DFT results

Task: estimate the r²SCAN result for NiAl2S4 (space group Imma).
Answer: Weiss temperature θ$_{W}$ -192 K

Task: estimate the r²SCAN result for Mg14HfSn (space group Amm2).
Answer: atomic volume 22.2 Å³/atom

Task: estimate the r²SCAN+U result for PbCr$_{3}$(BO$_{3}$)$_{4}$ (space group R32).
Answer: formation energy per atom -2.38 eV/atom

Q: What does r²SCAN give for Sc$_{2}$MgPd$_{2}$ (space group P4/mbm)?
A: The C11 is 106 GPa, the C12 is 101 GPa, the C13 is 80.7 GPa, the C33 is 118 GPa, the C44 is 35.9 GPa and the C66 is 31.9 GPa.

Q: What does r²SCAN shifted to the HSE06 gap give for RbPuS$_{4}$ (space group P4/nbm)?
A: The calculated onset–gap separation (E$_{onset}$ − E$_{gap}$) is 0.09 eV, the absorption threshold for vertical transitions at α = 10 μm⁻¹ is 2.20 eV, the direct optical absorption coefficient α at λ = 589 nm is 0.00 per μm and the ideal solar cell efficiency for a 0.5 μm thick absorber with direct absorption only is 17.9 %.

Task: estimate the r²SCAN result for Sr$_{2}$Pt$_{3}$AuIn$_{4}$ (space group P$\bar{4}$m2).
Answer: number of electrons in occupied 5d states per Pt atom 9.2, barycentre of the filled part of the Pt 5d band referenced to the Fermi energy -3.02 eV, number of electrons in occupied 5d states per Au atom 9.7, barycentre of the filled part of the Au 5d band referenced to the Fermi energy -4.95 eV, number of electrons in occupied 5s states per In atom 1.3 and barycentre of the filled part of the In 5s band referenced to the Fermi energy -5.76 eV

Task: estimate the r²SCAN result for Sr$_{2}$PdPt$_{3}$Zn$_{4}$ (space group P$\bar{4}$m2).
Answer: total DOS at the Fermi energy calculated with SOC 0.31 per eV per atom

Q: What does r²SCAN give for Ca$_{3}$RhAl$_{3}$Si$_{2}$ (space group P$\bar{6}$2m)?
A: The K$_{0}$ is 76 GPa.